Computed values

Crystal; Symmetry; Case; Method; Remark; Result
CdMg₂S₂Se; #8; -; r²SCAN; -; "cell parameter a 7.132 Å; unit-cell parameter b 4.118 Å; lattice constant c 10.34 Å; density 3.417 g/cc; mean nearest-neighbor separation 2.498 Å; average distance from Cd to its 4 nearest neighbors 2.593 Å"
YSiO; R-3m; neutral O vacancy, 24-atom cell; r²SCAN; -; "average outward displacement of the defect's nearest neighbors 0.072 Å; maximum displacement of a host atom from its unrelaxed position 0.074 Å"
ScInMnSe₃; #63; (110) face, slab thickness = 3.7 Å; PBEsol+DMFT; not the ground state; "largest lasting magnetic moment of any d shell in the paramagnetic regime 4.159 Bohr magnetons; instantaneous d-shell moment (maximum over sites) 4.232 Bohr magnetons"
CuAu-ordered CuInS₂; #115; bismuth atom occupying a copper lattice site, 1 of 8 replaced; SOGGA; doubtful: it includes the strain energy of another functional's geometry; ΔE_sub 2.19 eV